{"compound": "Ir(111), with a quarter layer of O in fcc hollows (2×2)", "system": "C atom (in C2H5Zn; bonded to 2 H, C and Zn) of reacted ZnEt2 (split into C2H5Zn (on Ir) and C2H5 (on Ir)), coverage 0.98 per nm²", "method": "r2SCAN on r2SCAN+rVV10 geometries", "remark": "other products may be lower", "Bader charge of C (ground state) [e]": -0.22, "Bader charge of C (with the core hole, counting its charge) [e]": -1.12, "adsorbate's gain of Bader electrons with the core hole (which overstates the charge transfer)": 0.57}
{"compound": "otherwise H-covered Ge(110)", "system": "reaction Ge2H6(g) → Ge2H5* + H* (dissociative adsorption) at two bonded surface atoms (bare Ge and bare Ge), 1.36 nm² cell", "method": "HSE06-D3(BJ)//r2SCAN+rVV10", "remark": "r2SCAN+rVV10 missed its lab check on barriers", "activation barrier (from the adsorbed state) [eV]": 0.74, "transition-state energy (relative to the separated reactants) [eV]": 0.12, "reverse barrier [eV]": 2.14, "overall barrier (largest rise from any state to a later one) [eV]": 0.74}